Relaxed structures from a DFT study of N on O's site next to Y on Zr's site in HfZrO4 (Pc)

They can include metastable forms and reference structures, such as a clean host or a free molecule. Learned potentials proposed many of the starting structures, and made any amorphous part.

A periodic cell (Hf24NO95YZr23), relaxed in DD-r2SCAN (20.5% exact exchange):
144
Lattice="-5.2573 -10.0683 5.0593 -5.2122 5.0342 -10.1186 5.2723 -5.0342 -10.1186" pbc="T T T"
Zr -0.094 -1.17 -17.68
O -1.343 -4.827 -16.465
O -1.38 0.173 -16.408
O -0.663 -2.151 -15.858
Hf -2.401 -6.192 -15.205
Hf 0.206 -3.866 -15.164
Hf -2.432 -1.192 -15.161
O -1.243 -4.779 -13.96
O -3.811 -5.24 -13.916
O -3.797 -0.185 -13.906
O -1.185 0.175 -13.896
O -1.912 -7.272 -13.542
O -4.502 -2.874 -13.363
O 0.721 -2.867 -13.353
O -4.478 -7.927 -13.321
O -1.906 -2.137 -13.328
Zr -2.636 -8.924 -12.728
Zr -5.34 -6.225 -12.659
Zr -2.732 -3.86 -12.66
Y -0.116 -6.248 -12.622
Zr 2.512 -3.855 -12.627
Zr -0.112 -1.198 -12.61
Zr -2.764 1.179 -12.632
O -3.996 -10.097 -11.365
O -1.36 -10.018 -11.42
O -3.956 -5.239 -11.351
O 3.897 -4.829 -11.356
O -4.004 -0.189 -11.373
O -1.382 0.198 -11.371
O 1.316 -5.15 -11.313
O -1.344 -4.748 -11.315
O -2.626 -7.846 -10.852
N -1.149 -7.487 -10.827
O -5.8 -7.236 -10.821
O -3.304 -2.855 -10.812
O 1.937 -2.793 -10.832
O -5.93 -2.178 -10.839
O -0.665 -2.133 -10.785
O -3.338 2.187 -10.847
Hf -2.425 -11.246 -10.111
Hf 0.194 -8.976 -10.114
Hf 2.808 -6.182 -10.113
Hf -5.043 -3.839 -10.11
Hf 0.241 -3.821 -10.102
Hf -2.429 -1.163 -10.113
Hf -5.064 1.171 -10.122
Hf -5.136 -8.972 -10.046
Hf -2.408 -5.973 -10.021
O -3.824 -10.256 -8.856
O -1.208 -9.875 -8.852
O -6.41 -4.853 -8.858
O -3.811 -0.165 -8.866
O -6.446 0.194 -8.873
O -1.188 0.187 -8.856
O 1.442 -5.214 -8.823
O -3.828 -5.146 -8.8
O -1.15 -4.8 -8.819
O 4.069 -4.848 -8.836
O -4.48 -7.866 -8.395
O -1.909 -12.225 -8.304
O 0.694 -7.911 -8.326
O -7.116 -7.225 -8.326
O 3.329 -7.191 -8.299
O 0.734 -2.857 -8.277
O -4.526 -2.832 -8.319
O -7.15 -2.165 -8.328
O -1.908 -2.14 -8.296
O -4.545 2.177 -8.319
O -1.949 -7.096 -8.171
Zr -0.138 -11.261 -7.575
Zr -2.751 -8.858 -7.588
Zr 2.476 -8.887 -7.595
Zr -5.371 -6.203 -7.58
Zr -0.128 -6.221 -7.554
Zr 2.491 -3.851 -7.569
Zr -8.001 -3.847 -7.584
Zr -5.382 -1.157 -7.596
Zr -0.133 -1.164 -7.583
Zr -2.766 1.182 -7.59
Zr -2.754 -3.801 -7.53
O -4.002 -10.224 -6.323
O 1.234 -10.244 -6.325
O -1.377 -9.867 -6.316
O -9.252 -5.227 -6.308
O -4.005 -5.211 -6.304
O 1.235 -5.215 -6.292
O -6.64 -4.867 -6.332
O -1.376 -4.829 -6.296
O -4.005 -0.173 -6.322
O -1.382 0.197 -6.311
O -3.331 -7.886 -5.763
O 1.921 -7.892 -5.775
O -5.943 -7.232 -5.795
O -8.588 -2.846 -5.803
O -3.319 -2.829 -5.777
O -5.946 -2.183 -5.826
O -0.688 -2.173 -5.769
O -3.359 2.24 -5.82
O -0.69 -12.237 -5.749
O -0.676 -7.205 -5.73
O 1.962 -2.86 -5.742
Hf -2.423 -11.212 -5.053
Hf -5.063 -8.907 -5.052
Hf 0.184 -8.907 -5.05
Hf -7.678 -6.222 -5.075
Hf -2.432 -6.21 -5.067
Hf -5.059 -3.857 -5.069
Hf 0.185 -3.855 -5.05
Hf 0.2 -13.929 -5.04
Hf -2.427 -1.148 -5.047
O -3.815 -10.269 -3.801
O -1.199 -9.873 -3.794
O -3.813 -5.302 -3.8
O -9.046 -5.247 -3.802
O -6.42 -4.895 -3.828
O -1.204 -4.84 -3.796
O -3.76 -0.109 -3.835
O -1.165 0.18 -3.786
O -7.152 -7.226 -3.281
O -4.492 -2.983 -3.333
O -1.9 -12.229 -3.236
O -4.544 -7.96 -3.229
O -1.918 -7.206 -3.244
O 0.696 -2.869 -3.242
O -1.928 -2.155 -3.246
Zr -2.799 -3.868 -2.559
Zr -2.76 -8.903 -2.523
Zr -5.375 -6.256 -2.532
Zr -0.161 -6.211 -2.534
Zr -0.154 -1.181 -2.514
O -3.998 -10.273 -1.255
O -1.371 -9.903 -1.255
O -3.999 -5.245 -1.263
O -1.411 -4.84 -1.255
O -3.521 -2.756 -0.766
O -3.324 -7.906 -0.71
O -5.953 -7.253 -0.69
O -0.778 -2.199 -0.719
Hf -2.421 -11.238 0.01
Hf -5.056 -8.915 0.004
Hf -2.449 -6.214 -0.009
O -3.801 -10.271 1.263
O -3.845 -5.247 1.263
O -4.564 -7.917 1.811

A periodic cell (Hf24NO95YZr23, charge +2), relaxed in r2SCAN:
144
Lattice="-5.2808 -10.1022 5.078 -5.2348 5.0511 -10.1561 5.2962 -5.0511 -10.1561" pbc="T T T"
Zr -0.092 -1.173 -17.747
O -1.362 -4.856 -16.514
O -1.368 0.188 -16.464
O -0.671 -2.161 -15.925
Hf -2.411 -6.221 -15.224
Hf 0.218 -3.858 -15.239
Hf -2.426 -1.177 -15.223
O -3.831 -5.254 -13.969
O -1.244 -4.77 -14.033
O -3.804 -0.178 -13.968
O -1.166 0.182 -13.95
O -4.523 -2.858 -13.456
O -4.5 -7.959 -13.351
O -1.92 -7.244 -13.423
O 0.711 -2.902 -13.392
O -1.925 -2.126 -13.387
Zr -2.68 -8.97 -12.783
Y -0.02 -6.197 -12.764
Zr -2.759 -3.846 -12.753
Zr -5.381 -6.24 -12.712
Zr 2.541 -3.869 -12.673
Zr -0.127 -1.226 -12.661
Zr -2.766 1.178 -12.678
O -3.978 -10.137 -11.394
O -1.301 -9.9 -11.431
O -4.039 -5.191 -11.431
O 3.915 -4.855 -11.394
O -1.324 -4.818 -11.425
O -4.015 -0.209 -11.415
O -1.386 0.19 -11.408
O 1.326 -5.178 -11.349
O 1.948 -2.815 -10.864
O -5.954 -2.181 -10.903
O -3.356 2.187 -10.881
O -5.805 -7.248 -10.839
O -3.296 -2.908 -10.821
O -0.681 -2.17 -10.833
O -2.754 -7.841 -10.72
Hf -2.397 -11.283 -10.159
Hf 2.827 -6.219 -10.156
Hf -2.53 -5.813 -10.16
Hf -2.444 -1.172 -10.15
Hf -5.081 1.165 -10.161
Hf 0.271 -9.102 -10.089
Hf -5.124 -8.978 -10.072
N -1.456 -7.621 -10.055
Hf -5.112 -3.821 -10.131
Hf 0.253 -3.836 -10.142
O -3.824 -10.329 -8.874
O 1.458 -5.233 -8.855
O -6.438 -4.873 -8.878
O 4.084 -4.864 -8.87
O -1.178 -4.841 -8.874
O -3.827 -0.174 -8.897
O -6.468 0.193 -8.901
O -1.192 0.198 -8.892
O -1.184 -9.98 -8.834
O -3.849 -5.161 -8.816
O -1.85 -7.354 -8.673
O -4.482 -7.921 -8.361
O 0.71 -7.922 -8.368
O -7.175 -2.183 -8.356
O -1.921 -12.291 -8.346
O -7.15 -7.251 -8.347
O 3.342 -7.211 -8.328
O 0.734 -2.873 -8.317
O -4.561 -2.841 -8.33
O -1.92 -2.137 -8.321
O -4.569 2.179 -8.346
Zr -0.132 -11.345 -7.561
Zr -2.803 -9.032 -7.574
Zr 2.506 -8.907 -7.598
Zr -5.402 -6.243 -7.592
Zr -0.058 -6.196 -7.595
Zr -8.029 -3.872 -7.608
Zr 2.517 -3.862 -7.595
Zr -5.409 -1.152 -7.607
Zr -0.128 -1.16 -7.618
Zr -2.779 1.19 -7.624
Zr -2.771 -3.785 -7.54
O -1.386 -4.887 -6.352
O -4.028 -10.289 -6.331
O 1.233 -10.276 -6.333
O -1.407 -9.947 -6.307
O -9.294 -5.253 -6.327
O -4.022 -5.236 -6.322
O 1.243 -5.232 -6.32
O -6.667 -4.884 -6.342
O -4.018 -0.168 -6.342
O -1.379 0.216 -6.334
O -3.351 -7.903 -5.852
O -0.753 -7.295 -5.922
O 1.912 -7.894 -5.795
O -5.979 -7.257 -5.791
O -8.611 -2.863 -5.783
O 1.973 -2.869 -5.763
O -3.336 -2.841 -5.773
O -5.969 -2.179 -5.777
O -0.701 -2.192 -5.803
O -3.361 2.257 -5.828
O -0.699 -12.305 -5.746
Hf 0.201 -13.998 -5.057
Hf -5.093 -8.935 -5.07
Hf 0.17 -8.933 -5.087
Hf -7.72 -6.248 -5.094
Hf -2.452 -6.234 -5.092
Hf -5.083 -3.881 -5.083
Hf 0.192 -3.85 -5.068
Hf -2.419 -1.143 -5.081
Hf -2.441 -11.277 -5.037
O -3.768 -0.113 -3.86
O -3.831 -10.293 -3.81
O -1.199 -9.902 -3.801
O -9.099 -5.274 -3.814
O -3.832 -5.316 -3.817
O -6.477 -4.891 -3.838
O -1.21 -4.856 -3.837
O -1.163 0.175 -3.805
O -4.557 -7.961 -3.262
O -7.191 -7.221 -3.264
O -1.909 -7.241 -3.304
O -4.556 -3.021 -3.302
O 0.691 -2.884 -3.26
O -1.955 -2.158 -3.26
O -1.917 -12.264 -3.228
Zr -5.395 -6.258 -2.557
Zr -0.157 -6.208 -2.565
Zr -2.812 -3.878 -2.571
Zr -2.77 -8.926 -2.53
Zr -0.156 -1.188 -2.526
O -4.028 -10.307 -1.254
O -3.979 -5.299 -1.259
O -1.409 -4.852 -1.267
O -1.401 -9.935 -1.247
O -3.6 -2.765 -0.771
O -3.332 -7.934 -0.706
O -5.965 -7.233 -0.698
O -0.8 -2.225 -0.722
Hf -2.437 -11.275 0.016
Hf -5.073 -8.937 0
Hf -2.436 -6.243 -0.013
O -3.818 -10.306 1.267
O -3.847 -5.265 1.276
O -4.581 -7.954 1.826

A periodic cell (Hf24NO95YZr23, charge +1, net moment 1 μB), relaxed in r2SCAN:
144
Lattice="-5.2808 -10.1022 5.078 -5.2348 5.0511 -10.1561 5.2962 -5.0511 -10.1561" pbc="T T T"
Zr -0.099 -1.178 -17.745
O -1.354 -4.842 -16.51
O -1.396 0.168 -16.463
O -0.664 -2.152 -15.911
Hf -2.405 -6.221 -15.239
Hf 0.212 -3.863 -15.227
Hf -2.45 -1.198 -15.216
O -3.818 -5.263 -13.954
O -1.234 -4.788 -14.011
O -3.814 -0.188 -13.958
O -1.195 0.167 -13.936
O -1.903 -7.287 -13.52
O -4.489 -7.958 -13.376
O -4.52 -2.886 -13.414
O 0.723 -2.885 -13.398
O -1.92 -2.149 -13.378
Zr -2.667 -8.998 -12.835
Zr -5.369 -6.249 -12.706
Y -0.056 -6.22 -12.716
Zr -2.743 -3.872 -12.706
Zr 2.538 -3.855 -12.674
Zr -0.112 -1.211 -12.653
Zr -2.778 1.178 -12.679
O -1.334 -9.992 -11.473
O -3.996 -10.083 -11.409
O -3.989 -5.258 -11.371
O -1.34 -4.801 -11.365
O 3.913 -4.846 -11.392
O -4.019 -0.203 -11.41
O -1.39 0.195 -11.406
O 1.331 -5.172 -11.349
O -2.509 -7.805 -10.913
O -5.831 -7.272 -10.873
O 1.947 -2.797 -10.875
O -5.948 -2.188 -10.882
O -3.357 2.187 -10.886
O -3.305 -2.884 -10.83
O -0.673 -2.155 -10.824
N -1.181 -7.502 -10.714
Hf -2.42 -11.265 -10.159
Hf -5.086 1.168 -10.161
Hf 0.272 -9.082 -10.149
Hf -5.189 -9.009 -10.077
Hf 2.827 -6.208 -10.147
Hf -5.075 -3.842 -10.137
Hf 0.255 -3.832 -10.139
Hf -2.441 -1.167 -10.148
Hf -2.453 -5.903 -10.019
O -3.835 -10.285 -8.894
O -1.198 -9.899 -8.893
O 1.449 -5.235 -8.855
O -6.433 -4.873 -8.888
O 4.088 -4.863 -8.866
O -3.824 -0.164 -8.896
O -6.47 0.197 -8.898
O -1.188 0.197 -8.89
O -3.848 -5.129 -8.796
O -1.158 -4.78 -8.843
O -4.478 -7.869 -8.472
O 0.703 -7.939 -8.379
O -7.144 -7.256 -8.359
O -1.923 -12.255 -8.347
O 3.345 -7.212 -8.322
O 0.739 -2.861 -8.316
O -4.555 -2.828 -8.335
O -7.179 -2.173 -8.349
O -1.926 -2.124 -8.312
O -4.573 2.179 -8.344
O -1.947 -7.12 -8.247
Zr -0.141 -11.302 -7.597
Zr -2.762 -8.89 -7.618
Zr 2.496 -8.916 -7.613
Zr -5.393 -6.224 -7.602
Zr -0.124 -6.245 -7.586
Zr -8.035 -3.863 -7.612
Zr 2.501 -3.862 -7.598
Zr -0.128 -1.159 -7.616
Zr -5.404 -1.15 -7.612
Zr -2.777 1.192 -7.623
Zr -2.764 -3.778 -7.524
O -6.67 -4.883 -6.356
O -4.023 -10.257 -6.348
O 1.241 -10.286 -6.338
O -1.388 -9.902 -6.339
O -9.297 -5.246 -6.334
O -4.029 -5.222 -6.31
O 1.233 -5.234 -6.312
O -1.388 -4.851 -6.314
O -4.016 -0.162 -6.336
O -1.38 0.219 -6.33
O -0.696 -12.286 -5.777
O -3.354 -7.9 -5.808
O 1.927 -7.916 -5.798
O -5.973 -7.265 -5.819
O -0.686 -7.243 -5.766
O -8.611 -2.868 -5.792
O 1.967 -2.866 -5.763
O -3.338 -2.827 -5.761
O -5.965 -2.181 -5.81
O -0.699 -2.183 -5.795
O -3.372 2.273 -5.841
Hf 0.193 -13.981 -5.068
Hf -2.433 -11.247 -5.072
Hf -5.084 -8.941 -5.076
Hf 0.187 -8.939 -5.069
Hf -7.713 -6.255 -5.115
Hf -2.444 -6.231 -5.088
Hf -5.082 -3.869 -5.078
Hf 0.186 -3.865 -5.074
Hf -2.421 -1.134 -5.071
O -6.463 -4.916 -3.862
O -3.825 -10.3 -3.818
O -1.197 -9.906 -3.808
O -9.101 -5.293 -3.831
O -3.828 -5.321 -3.811
O -1.207 -4.851 -3.813
O -3.772 -0.111 -3.845
O -1.166 0.188 -3.799
O -1.907 -12.272 -3.256
O -7.187 -7.237 -3.291
O -1.927 -7.231 -3.262
O -4.545 -3.021 -3.295
O 0.694 -2.881 -3.257
O -1.949 -2.153 -3.258
O -4.563 -7.984 -3.246
Zr -5.395 -6.279 -2.558
Zr -0.157 -6.228 -2.554
Zr -2.796 -3.882 -2.574
Zr -2.766 -8.934 -2.532
Zr -0.154 -1.187 -2.526
O -4.02 -10.307 -1.256
O -1.381 -9.937 -1.254
O -3.984 -5.3 -1.265
O -1.408 -4.856 -1.256
O -3.532 -2.782 -0.76
O -3.328 -7.941 -0.699
O -5.968 -7.25 -0.69
O -0.783 -2.211 -0.717
Hf -2.434 -11.276 0.01
Hf -5.072 -8.935 0.002
Hf -2.433 -6.251 -0.009
O -3.815 -10.306 1.266
O -3.851 -5.275 1.268
O -4.588 -7.944 1.828

A periodic cell (Hf24NO95YZr23), relaxed in r2SCAN:
144
Lattice="-5.2808 -10.1022 5.078 -5.2348 5.0511 -10.1561 5.2962 -5.0511 -10.1561" pbc="T T T"
Zr -0.092 -1.174 -17.746
O -1.351 -4.842 -16.524
O -1.39 0.173 -16.465
O -0.665 -2.161 -15.914
Hf -2.41 -6.212 -15.265
Hf 0.209 -3.88 -15.223
Hf -2.441 -1.197 -15.219
O -3.823 -5.26 -13.968
O -1.243 -4.793 -14.013
O -3.809 -0.188 -13.957
O -1.187 0.177 -13.946
O -1.923 -7.29 -13.59
O -4.499 -7.955 -13.374
O -4.525 -2.886 -13.412
O 0.72 -2.88 -13.402
O -1.918 -2.142 -13.378
Zr -2.645 -8.954 -12.777
Y -0.116 -6.267 -12.672
Zr -5.362 -6.247 -12.708
Zr -2.743 -3.873 -12.712
Zr 2.526 -3.868 -12.677
Zr -0.11 -1.203 -12.658
Zr -2.776 1.184 -12.681
O -1.366 -10.05 -11.459
O -4.016 -10.129 -11.405
O -3.974 -5.257 -11.39
O 1.32 -5.169 -11.353
O -1.349 -4.76 -11.358
O 3.911 -4.844 -11.394
O -4.025 -0.19 -11.412
O -1.392 0.2 -11.409
O -2.642 -7.868 -10.891
N -1.141 -7.507 -10.861
O -5.824 -7.264 -10.86
O 1.946 -2.799 -10.871
O -5.956 -2.188 -10.877
O -3.353 2.197 -10.885
O -3.317 -2.862 -10.85
O -0.667 -2.142 -10.822
Hf -2.434 -11.284 -10.151
Hf 0.2 -9.007 -10.154
Hf 2.823 -6.202 -10.152
Hf -5.062 -3.853 -10.151
Hf -2.438 -1.167 -10.153
Hf -5.086 1.174 -10.163
Hf -5.159 -9.004 -10.083
Hf -2.414 -5.987 -10.062
Hf 0.246 -3.834 -10.143
O -3.837 -10.295 -8.889
O -1.209 -9.905 -8.885
O 1.454 -5.234 -8.856
O -6.433 -4.867 -8.89
O 4.092 -4.862 -8.868
O -1.149 -4.815 -8.854
O -3.823 -0.168 -8.899
O -6.469 0.197 -8.906
O -1.188 0.191 -8.888
O -3.84 -5.166 -8.831
O -4.505 -7.896 -8.424
O 0.695 -7.941 -8.356
O -7.152 -7.247 -8.356
O -4.551 -2.845 -8.35
O -7.186 -2.17 -8.359
O -4.57 2.181 -8.351
O -1.921 -12.264 -8.337
O 3.34 -7.213 -8.33
O 0.734 -2.869 -8.309
O -1.92 -2.145 -8.327
O -1.961 -7.118 -8.201
Zr -0.138 -11.299 -7.607
Zr -2.762 -8.887 -7.619
Zr 2.489 -8.917 -7.627
Zr -5.394 -6.224 -7.61
Zr -0.128 -6.243 -7.586
Zr -8.035 -3.86 -7.615
Zr 2.503 -3.864 -7.599
Zr -2.765 -3.813 -7.56
Zr -5.405 -1.161 -7.627
Zr -0.132 -1.167 -7.614
Zr -2.777 1.186 -7.621
O -6.673 -4.882 -6.352
O -4.023 -10.259 -6.343
O 1.237 -10.279 -6.345
O -1.386 -9.899 -6.337
O -9.297 -5.245 -6.329
O -4.026 -5.229 -6.324
O 1.237 -5.233 -6.313
O -1.385 -4.844 -6.317
O -4.026 -0.174 -6.342
O -1.391 0.199 -6.331
O -0.693 -12.281 -5.769
O -3.346 -7.91 -5.781
O 1.93 -7.917 -5.793
O -5.969 -7.259 -5.813
O -8.625 -2.854 -5.822
O 1.971 -2.867 -5.761
O -3.334 -2.836 -5.796
O -5.972 -2.192 -5.844
O -0.691 -2.183 -5.788
O -3.374 2.251 -5.84
O -0.678 -7.232 -5.748
Hf 0.203 -13.975 -5.061
Hf -2.432 -11.248 -5.074
Hf -5.084 -8.936 -5.073
Hf 0.186 -8.937 -5.072
Hf -7.711 -6.243 -5.096
Hf -2.441 -6.231 -5.089
Hf -5.08 -3.868 -5.09
Hf 0.186 -3.868 -5.073
Hf -2.436 -1.151 -5.069
O -3.827 -10.307 -3.814
O -1.199 -9.904 -3.808
O -9.082 -5.268 -3.816
O -3.824 -5.323 -3.814
O -6.444 -4.908 -3.843
O -1.205 -4.853 -3.81
O -3.773 -0.112 -3.849
O -1.166 0.183 -3.799
O -7.187 -7.247 -3.293
O -1.93 -7.229 -3.256
O -4.517 -2.995 -3.344
O 0.694 -2.881 -3.255
O -1.941 -2.159 -3.258
O -1.911 -12.269 -3.249
O -4.568 -7.989 -3.241
Zr -2.811 -3.882 -2.572
Zr -2.771 -8.934 -2.534
Zr -5.397 -6.277 -2.545
Zr -0.161 -6.232 -2.546
Zr -0.154 -1.185 -2.526
O -4.019 -10.309 -1.256
O -1.379 -9.936 -1.256
O -4.018 -5.265 -1.265
O -1.42 -4.855 -1.257
O -3.537 -2.764 -0.764
O -3.338 -7.931 -0.709
O -5.979 -7.279 -0.69
O -0.782 -2.209 -0.719
Hf -2.431 -11.276 0.008
Hf -5.077 -8.944 0.001
Hf -2.458 -6.235 -0.012
O -3.814 -10.309 1.268
O -3.858 -5.268 1.268
O -4.589 -7.946 1.817
